Simulation summary

According to DFT-LDA, Ag4Li2InGa (P4/mmm) (remark: doubtful: it includes the strain energy of another functional's geometry) has an enthalpy of formation of -0.24 eV atom⁻¹. According to PBE0, NaAuO2 (Cmcm) has a calculated minimum vertical band gap of 4.303 eV. At the HSE06 hybrid DFT level, Pd3Ge (Pm-3m) shows a density of states N(E) averaged over approximately EF ± 0.2 eV of 0.234 states/eV per atom and a mean magnitude of the group velocity on the Fermi surface of 2.803 10⁵ m/s. According to r2SCAN meta-GGA, Sc3PtGa2Al3 (P-62m) has a crystal density of 5.761 g/cc, a mean distance to the closest neighbouring atom of 2.668 Å, a lattice parameter a of 6.674 Å, a c lattice constant of 4.113 Å and a mean distance between the platinum site and the 9 closest atoms of 2.677 Å. At the DFT (PBEsol) level, Mn4GaAl (Cmmm) shows a lowest Γ-point phonon frequency excluding acoustic modes (imaginary reported as negative) of 200.7 cm-1. At the r2SCAN+D3(BJ) level, CoPO4 (C2/m) shows a highest Gamma-point phonon wavenumber of the calculated cell of 805.5 cm-1. At the MS0 level, SrAg2GaGe (I4mm) shows an atomic volume of 21.4 Å^3/atom. At the PET-MAD-S 1.6 (machine-learned potential) level, MgCd3F8 (Immm) shows an excess enthalpy over a mechanical mixture of P42/mnm MgF2 and P42/mnm CdF2 of 14.91 meV/atom. At the DFT (PBEsol) level, BePbS2 (Pmc2_1) shows a lowest Γ-point phonon frequency excluding acoustic modes (imaginary reported as negative) of 37.29 cm-1, an average electronic part of the relative permittivity of 7.297 and a static refractive index n(0) averaged over directions of 2.701. At the r2SCAN meta-GGA level, zinc-blende SiGe (F-43m) (+1% biaxial strain in the (111) plane) shows a lattice parameter a of 5.574 Å, a crystal density of 3.863 g/cc, a mean distance to the closest neighbouring atom of 2.402 Å, a distance from germanium to the closest atom in its first coordination shell of 2.402 Å, a first-shell Ge bond distance (max.) of 2.418 Å and an ε⊥ (normal to the (111) plane) of -0.343 %. At the vdW-DF-cx level, Ge2SSeTe2 (P3m1) shows a density of states N(E) averaged over approximately EF ± 0.2 eV of 0.815 states/eV per atom. At the PBEsol+DMFT level, TaW2Ti (Pm) shows a largest persistent d-electron local moment in the paramagnet of 0.188 Bohr magnetons, a maximum instantaneous local moment of a d shell of 1.603 Bohr magnetons and a quasi-particle mass in units of the bare band mass of 1.081.